First-principles data

r2SCAN on HSE06 geometries run on α-Al2O3 [R-3c], Ca on Al's site, charge +2, spin 3/2, about C3 symmetry, nucleus: Al with 6 O at 1.85 to 1.97 Å, 1.88 Å from the atom with the most spin, mean of 3 alike (remark: the ground state is unsure) finished: e²qQ/h of ²⁷Al = -1.05 MHz, Voronoi spin population of the atom = -0.004 electrons
PBEsol on HSE06 geometries run on 2H-aluminum nitride, complex formed by interstitial H and an Y atom occupying an Al lattice site, charge 0, spin 1/2, about Cs symmetry, nucleus: Al with 4 N at 1.87 to 1.89 Å, 4.08 Å from the atom with the most spin (remark: this charge is never the stable one) finished: e²qQ/h of ²⁷Al = -1.80 MHz, Voronoi spin population of the atom = 0.007 electrons